With r2SCAN+rVV10, we obtain for Fm-3m HoAs(100) on top of Cmcm InI(111) a shortest interfacial contact distance of 2.95 angstrom and an interface dipole (ID) of -0.28 eV. Calculations on R-3m As(0001) on top of F-43m CdTe(110) with r2SCAN+rVV10 (remark: this method failed a lab check: work of separation) yield a work per unit area to separate the interface into two free surfaces of 0.23 J/m^2. With HSE06 + spin-orbit coupling, we obtain for a CdMgS (Cd content 93.75%)/InGaAs (In content 43.75%) heterostructure, (110) orientation, at the in-plane lattice constant of InP (remark: this method failed a lab check: barrier for electrons) a conduction band offset (second layer relative to the first layer) of -0.117 eV. With r2SCAN with HSE06 band edges, we obtain for V3Pt on ZnO(10-10) (remark: this method failed its lab check) a barrier height Φ_Bn of 0.01 eV and a barrier height Φ_Bp of 2.49 eV. With r2SCAN+rVV10 with HSE06 band edges, we obtain for Pm-3m Ba3SnO(111) deposited on Pmn21 Cu2HgSiSe4(010) (remark: this method failed a lab check: a barrier's change between two metals on one substrate) a barrier height Φ_Bn of 0.13 eV and a barrier height Φ_Bp of 0.91 eV. With a dielectric-dependent hybrid + spin-orbit coupling, we obtain for a Ba0.5Pb0.5Zr0.25Sn0.75O3/LaScO3 heterostructure, (001) orientation, at the in-plane lattice constant of Ba0.5Pb0.5Zr0.25Sn0.75O3 a valence band offset (first layer relative to the second layer) of 0.036 eV, a computed band gap of the first layer of 4.325 eV and a computed band gap of the second layer of 6.072 eV. Calculations on P-3m1 Ta2C(01-11) on top of P-4m2 Si3Ge(112) [diamond structure (110)] with r2SCAN+rVV10 (remark: this method failed a lab check: work of separation) yield a work per unit area to separate the interface into two free surfaces of 2.76 J/m^2. With r2SCAN+rVV10, we obtain for Pnma Ni2Si(101) on top of R-3m RbPrSe2(0001) a shortest interfacial contact distance of 3.29 angstrom and an interface dipole (ID) of 2.68 eV. Calculations on Rh(001) on LiAlO2(100) (γ-LiAlO2 structure) with r2SCAN+rVV10 (remark: this method failed a lab check: a work of adhesion's change between two substrates) yield a contact angle of 138 °. Calculations on Sn in place of Si at the interface of ScSi(010) on Si(001) (1.69×10¹⁴ per cm²) with HSE (remark: the Fermi level reaches a band edge; an idealized interface; the same calculation in r2SCAN failed its lab check) yield a Schottky barrier height for electrons of 0.00 eV and a hole Schottky barrier height of 1.15 eV. Calculations on P63/mmc La(0001) on Fm-3m LiCl(100) with r2SCAN+rVV10 yield a shortest interfacial contact distance of 3.07 angstrom and an interface dipole (ID) of 1.73 eV. Calculations on Ti2AlC on top of InAlP2(001) with r2SCAN with HSE06 band edges (remark: this method failed a lab check: a barrier's change between two contacts on one III–V crystal; this method failed a lab check: a barrier's change between two nitrides or other such compounds on Si or Ge) yield a barrier height Φ_Bn of 0.93 eV and a barrier height Φ_Bp of 1.30 eV. Calculations on Fm-3m TbAs(100) deposited on P4/nmm SnO(001) with r2SCAN+rVV10 with HSE06 band edges (remark: this method failed a lab check: a barrier's change between two metals on one substrate; 4f levels left out) yield a barrier height Φ_Bn of -0.08 eV and a barrier height Φ_Bp of 0.32 eV. With r²SCAN, we obtain for ZrO2 with a crystalline Tc overlayer, interfacial oxygen 4.5 nm⁻² (remark: a learned potential made the glass) a work function of the separated electrode of 5.442 eV and an ideal work of separation with unrelaxed surfaces of 2.375 J/m^2. With r2SCAN+rVV10, we obtain for F-43m YNiSb(110) on F-43m HfPdSn(110) a work per unit area to separate the interface into two free surfaces of 3.68 J/m^2, a shortest interfacial contact distance of 2.54 angstrom and an interface dipole (ID) of -0.95 eV. With r2SCAN+rVV10, we obtain for Pm-3m VRh3(110) on top of F-43m SiGe(110) a shortest interfacial contact distance of 2.31 angstrom and an interface dipole (ID) of -1.00 eV. Calculations on P-3m1 PtS2(0001) on P63mc CdS(10-10) with r2SCAN+rVV10 yield a work per unit area to separate the interface into two free surfaces of 0.28 J/m^2, a shortest interfacial contact distance of 3.02 angstrom and an interface dipole (ID) of -0.28 eV. Calculations on P63/mcm Ti5Si3(0001) on top of R-3m Th3N4(0001) with r2SCAN+rVV10 (remark: this method failed a lab check: work of separation) yield a work per unit area to separate the interface into two free surfaces of 2.13 J/m^2. With r2SCAN with HSE06 band edges, we obtain for LaCu2 on top of CdZnTe2(001) (remark: this method failed its lab check) a barrier height Φ_Bn of 0.14 eV and a barrier height Φ_Bp of 1.34 eV. Calculations on P63mc CdSe(11-20) on top of P-31m CaSb2O6(10-12) with r2SCAN+rVV10 yield a work per unit area to separate the interface into two free surfaces of 0.83 J/m^2, a shortest interfacial contact distance of 2.24 angstrom and an interface dipole (ID) of 0.15 eV. Calculations on I41/amd ScVO4(101) on top of F-43m Li2AgSb(110) with r2SCAN+rVV10 yield a work per unit area to separate the interface into two free surfaces of 1.09 J/m^2, a shortest interfacial contact distance of 1.83 angstrom and an interface dipole (ID) of -0.47 eV. Calculations on Ir(001) on LaScO3(001) (orthorhombic perovskite structure) with r2SCAN+rVV10 with HSE06 band edges yield a barrier height Φ_Bn of 2.96 eV. With r2SCAN+rVV10 with HSE06 band edges, we obtain for the Fm-3m Cs2PtCl6(110)/Pnma Sb2Se3(100) interface a valence band offset (film relative to the substrate) of -2.25 eV and a conduction band offset (film relative to the substrate) of -0.44 eV. With r2SCAN with HSE06 band edges, we obtain for ZrO2 with a crystalline NbC overlayer, interfacial oxygen 7 nm⁻² (remark: a learned potential made the glass; doubtful) a barrier height Φ_Bp of 3.739 eV. Calculations on the C2/c LaNbO4(110)/R-3 TiNb3O6(11-20) interface with r2SCAN+rVV10 with HSE06 band edges yield a valence band offset (film relative to the substrate) of -1.81 eV and a conduction band offset (film relative to the substrate) of 2.10 eV. Calculations on the I-42d CuAlTe2(001)/I41/amd ZrSiO4(110) interface with r2SCAN+rVV10 with HSE06 band edges yield a valence band offset (film relative to the substrate) of 3.32 eV and a conduction band offset (film relative to the substrate) of -1.06 eV. With HSE06 + spin-orbit coupling, we obtain for AlSb/GaSb on GaSb(001) a conduction band offset (second layer relative to the first layer) of -0.420 eV, a valence band offset (first layer relative to the second layer) of -0.447 eV, a computed band gap of the first layer of 1.456 eV and a computed band gap of the second layer of 0.589 eV. Measurements on the interface of GaSb with AlSb find a conduction band offset of 0.5 eV (in size, superlattice, photoemission) and a valence band offset of 0.4 eV (in size, superlattice, photoemission). Calculations on Pm-3m ZrIr3(110) on top of P4/mbm Ta3B2(110) with r2SCAN+rVV10 yield a work per unit area to separate the interface into two free surfaces of 5.72 J/m^2, a shortest interfacial contact distance of 2.46 angstrom and a work function of the film minus that of the substrate of -0.15 eV. With r2SCAN with hybrid band edges, we obtain for an InAs channel with a SiO2 dielectric (remark: a learned potential made the glass; this method failed its lab check) a conduction band offset (insulator relative to the semiconductor) of 5.046 eV and a valence band offset (semiconductor relative to the insulator) of 4.548 eV. Calculations on P4/mmm MnIr(112) on top of Cmcm Pd3S(001) with r2SCAN+rVV10 yield a work per unit area to separate the interface into two free surfaces of 3.60 J/m^2 and a shortest interfacial contact distance of 2.60 angstrom. Calculations on P63/mmc Ti2AlN(0001) deposited on F-43m CdS(110) with r2SCAN+rVV10 with HSE06 band edges (remark: this method failed a lab check: a barrier's change between two metals on one substrate) yield a barrier height Φ_Bn of 0.02 eV and a barrier height Φ_Bp of 2.09 eV. With r2SCAN+rVV10 with dielectric-dependent hybrid r2SCAN band edges, we obtain for the F-43m GaP(110)/F-43m AlP(110) interface a valence band offset (film relative to the substrate) of 0.72 eV. In experiments on the interface of AlP with GaP (zincblende), the valence band offset is 0.55 eV (GaP's edge is the higher).